Calculated properties

Q: What does DFT-r2SCAN give for Sr3Pt2Sn3 [Cmcm] (remark: metallic, and in good metals electrons carry most of the heat)?
A: The K/μ is 2.26, the longitudinal sound velocity is 3.37 km/s, the S-wave velocity V_S is 1.78 km/s, the v_m is 1.99 km/s, the Debye temperature (Θ_D) is 197 K and the glass limit of κ_lat is 0.43 W/mK.